DFT results

| Formula | Case | Method | Remark | Work function [eV] |
|---|---|---|---|---|
| WSSe | I atom occupying a Se lattice site in a sheet, 1 out of 12 | GGA-PBEsol | doubtful | 4.27 |